{"compound": "tetragonal RuPtAl2", "space_group": "P4/mmm", "system": "neutral Al vacancy defect, supercell size: 32 atoms, reference: pure elements", "method": "r²SCAN", "energy of formation [eV]": 2.75}
{"compound": "monoclinic ZnIn5Te8", "space_group": "C2", "system": "neutral Te vacancy defect (site 4 of 4), supercell size: 28 atoms, reference: pure elements", "method": "PET-OMat-S (machine-learned potential)", "energy of formation [eV]": 1.06}